Calculated properties

1. Nb₄CN (space group I-4m2): PET-OMAD-S (machine-learned potential) bulk modulus 196 GPa
2. Gd₃KNa₂S₆ (gadolinium potassium sodium sulfide) (space group C2/m): GGA-PBEsol bulk modulus 46 GPa
3. CrMoRu (space group Imma): MACE-MPA-0 (machine-learned potential) bulk modulus 314 GPa
4. RbCaSbBr6 (space group P312): MACE-MPA-0+D3(BJ) (machine-learned potential) bulk modulus 12 GPa